Relaxed structures from a DFT study of the aqueous cleavage of the Si-O bond of Si(CH3)(OH)2-OSiH3 (a cluster model of a low-k organosilicate) by HF2⁻; 2 further explicit waters

They can include metastable forms and fragments. Learned potentials proposed many of the starting structures.

The reactants' complex (1 C, 2 F, 13 H, 5 O and 2 Si atoms, charge -1, singlet), relaxed in B3LYP-D4 in a continuum of water:
23
pbc="F F F"
C 1.204 -1.728 2.146
Si 0.305 -0.642 0.961
O -0.11 0.75 1.715
O -0.993 -1.447 0.366
O 1.283 -0.236 -0.325
Si 2.656 -0.74 -1.092
F -1.52 2.581 0.461
F -3.624 1.699 0.091
O -2.389 -0.164 -1.571
O -0.308 1.725 -1.81
H 0.55 -2.018 2.985
H 1.548 -2.649 1.648
H 2.084 -1.21 2.559
H -0.643 1.445 1.247
H -1.532 -1.018 -0.352
H 2.826 0.102 -2.298
H 2.534 -2.165 -1.486
H 3.828 -0.581 -0.197
H -2.675 2.121 0.275
H -2.992 0.398 -1.042
H -1.679 0.464 -1.838
H -0.714 2.175 -1.034
H 0.362 1.14 -1.409

The products' complex (1 C, 2 F, 13 H, 5 O and 2 Si atoms, charge -1, singlet), relaxed in B3LYP-D4 in a continuum of water:
23
pbc="F F F"
C -0.084 2.614 2.339
Si -0.536 1.297 1.142
O 0.114 1.6 -0.317
O -0.175 -0.168 1.76
O 1.139 -1.706 -1.632
Si 2.653 -1.267 -1.144
F -2.164 1.311 0.93
F -0.47 0.112 -2.293
O -0.798 -2.327 0.291
O -2.654 -0.873 -1.212
H -0.391 3.604 1.966
H 1.006 2.629 2.498
H -0.571 2.441 3.312
H -0.119 1.029 -1.115
H -0.392 -0.995 1.243
H 2.645 -0.701 0.23
H 3.236 -0.257 -2.065
H 3.489 -2.492 -1.151
H -1.876 -0.476 -1.687
H -0.065 -2.28 -0.362
H -1.559 -1.936 -0.201
H -2.933 -0.182 -0.59
H 0.503 -0.976 -1.941

An intermediate (1 C, 2 F, 13 H, 5 O and 2 Si atoms, charge -1, singlet), relaxed in B3LYP-D4 in a continuum of water:
23
pbc="F F F"
C 1.619 0.157 -2.179
Si 0.65 -0.277 -0.637
O -0.357 1.211 -0.724
O -0.757 -1.23 -0.728
O 1.171 0.185 0.896
Si 2.089 -0.563 2.033
F 1.589 -1.786 -0.462
F -1.766 1.625 -2.575
O -2.869 -0.797 0.93
O -1.922 1.697 1.54
H 2.666 0.367 -1.899
H 1.644 -0.696 -2.875
H 1.229 1.036 -2.712
H -0.857 1.419 0.098
H -0.556 -2.177 -0.699
H 3.477 -0.81 1.569
H 1.493 -1.845 2.488
H 2.151 0.354 3.201
H -1.124 1.427 -1.733
H -3.682 -0.763 0.403
H -2.143 -0.974 0.278
H -2.342 0.808 1.429
H -1.406 1.63 2.358
